Within GGA-PBEsol, C at the bcc Mo Σ9 (114)[1-10] symmetric tilt GB (solute coverage of one atom per 0.84 nm²) (remark: only its sign in r2SCAN was checked against measurements) is found to have a Rice-Wang change in the work of separation per solute atom (negative if embrittling) (solute at its most stable site on either fracture surface) of 0.46 eV.
Ag at the Σ9 (221)[1-10] symmetric tilt grain boundary in fcc Cu (one solute atom per 0.77 nm²) was studied in GGA-PBEsol (remark: only its sign in r2SCAN was checked against measurements), where its Rice-Wang change in the work of separation per solute atom (negative if embrittling) (solute at its most stable site on either fracture surface) equals -0.47 eV.
Within GGA-PBEsol, O interstitial at the (114)[1-10] symmetric tilt GB in C11b MoSi2 (solute coverage of one atom per 0.81 nm²) (remark: not checked against measurements; the fracture surfaces are metastable) is found to have a Rice-Wang change in the work of separation per solute atom (negative if embrittling) (solute at its most stable site on either fracture surface) of -1.68 eV.
Within r²SCAN, Zn at the Σ11 (113)[1-10] symmetric tilt grain boundary in fcc Rh (one solute atom per 0.84 nm²) (remark: only its sign was checked against measurements) is found to have a Rice-Wang change in the work of separation per solute atom (negative if embrittling) (solute left where the cleavage finds it) of -0.54 eV and a change in the work of separation per area (solute left where the cleavage finds it) of -0.10 J/m².